DFT results

We ran HSE06+BSE on post-aragonite calcium carbonate (at a pressure of 8 GPa) and found that its binding energy of the lowest Q = 0 exciton is 1.714 eV, its photon energy of the first optically allowed exciton resonance is 5.826 eV and its index of refraction n at a wavelength of 589 nm accounting for electron-hole attraction is 1.871. As measured, CaCO3 (calcite) at ambient pressure has a refractive index of 1.658 (at 589 nm, one index of a birefringent crystal). When rhodochrosite (manganese carbonate) (uniaxially strained by +2% along [0001], zero transverse strain) is calculated with PBEsol, the largest on-site spin moment is 4.462 Bohr magnetons, the strain energy is 1.352 meV per atom and the longitudinal stress in uniaxial tension (+) or compression (−) is 2.431 GPa. When unstrained MnCO3 (calcite, R-3c) is measured, the ordered moment is 5 μB (for Mn).